First-principles data

amorphous In-Ga-Zn-O (In:Ga:Zn = 1:4:1), O atom (bonded to 2 Ga and 1 Zn; 2.83 Å from the defect) at an O vacancy holding one H (charge +1; as H on metal; the missing O was bonded to 1 In and 2 Ga; nearest metals Ga at 1.9 Å, In at 2.5 Å, Ga at 2.9 Å, Ga at 2.9 Å and Ga at 3.3 Å); HSE06 on r2SCAN geometries (remark: such values missed their lab check; a learned potential made the glass; the sign means little, as η is near 1); ¹⁷O quadrupolar coupling constant C_Q 5.05 MHz
low-density a-InGaZnO4 model with ρ = 5.53 g·cm⁻³, O atom (bonded to 3 Ga; 2.87 Å from the defect) at an O vacancy (charge +2; the missing O was bonded to 1 In, 1 Ga and 1 Zn; nearest metals Zn at 2.4 Å, In at 2.5 Å, Ga at 2.7 Å, Zn at 3.0 Å and In at 3.2 Å); HSE06 on r2SCAN geometries (remark: such values missed their lab check; a learned potential made the glass); ¹⁷O quadrupolar coupling constant C_Q -4.18 MHz
amorphous In-Ga-Zn oxide (In:Ga:Zn = 1:1:2), O atom (bonded to 2 In and 1 Ga; 2.47 Å from the defect) at an O vacancy (charge 0; the missing O was bonded to 1 In and 2 Ga; nearest metals Ga at 1.5 Å, Ga at 1.6 Å, In at 2.3 Å, Zn at 3.1 Å and Ga at 3.4 Å); HSE06 on r2SCAN geometries (remark: such values missed their lab check; a learned potential made the glass; the sign means little, as η is near 1); ¹⁷O quadrupolar coupling constant C_Q 5.43 MHz
non-crystalline In-Zn oxide of metal composition In:Zn = 1:5, O atom (bonded to 1 In and 3 Zn at 1.88 to 2.19 Å), pristine, quenched model 1; HSE06 on r2SCAN geometries (remark: such values missed their lab check; a learned potential made the glass); ¹⁷O quadrupolar coupling constant C_Q -3.09 MHz
amorphous Ga-Zn oxide (Ga:Zn = 5:1), O atom (bonded to 3 Ga and 1 Zn at 1.95 to 2.25 Å), defect-free, quenched sample 1; r2SCAN with semicore states (remark: such values missed their lab check; a learned potential made the glass; the sign means little, as η is near 1); ¹⁷O quadrupolar coupling constant C_Q -2.72 MHz
amorphous In-Ga-Zn-O (In:Ga:Zn = 1:2:1), O atom (bonded to 1 Ga and 2 Zn; 2.47 Å from the defect) at an O vacancy holding two H (charge +2; as one H on metal and a hydroxyl; the missing O was bonded to 1 In, 2 Ga and 1 Zn; nearest metals Ga at 1.7 Å, Ga at 2.2 Å, In at 2.4 Å, Zn at 2.5 Å and Zn at 3.6 Å); r²SCAN (remark: such values missed their lab check; a learned potential made the glass); ¹⁷O quadrupolar coupling constant C_Q 4.17 MHz; EFG tensor asymmetry 0.12
amorphous In-Ga-Zn-O (In:Ga:Zn = 2:1:1), O atom (bonded to 2 In and 2 Ga; 2.49 Å from the defect) at an O vacancy holding one H (charge -1; as H on metal; the missing O was bonded to 2 Ga and 1 Zn; nearest metals Ga at 1.7 Å, Ga at 1.9 Å, Zn at 2.4 Å, Ga at 2.6 Å and Ga at 3.7 Å); r²SCAN (remark: such values missed their lab check; a learned potential made the glass; the structure isn't a minimum in HSE06; metals trap two of the electrons, and in HSE06 such forms are almost never as stable as charge +1); ¹⁷O quadrupolar coupling constant C_Q 1.89 MHz; EFG tensor asymmetry 0.78
amorphous In-Ga-Zn oxide (In:Ga:Zn = 1:3:2), O atom (bonded to 1 In and 2 Ga; 3.16 Å from the defect) at interstitial H (charge +1; as a hydroxyl; nearest metals Ga at 2.3 Å, Zn at 2.4 Å, Zn at 2.7 Å, Zn at 2.7 Å and Ga at 3.2 Å); LAK on r2SCAN geometries (remark: such values missed their lab check; a learned potential made the glass); ¹⁷O quadrupolar coupling constant C_Q 4.47 MHz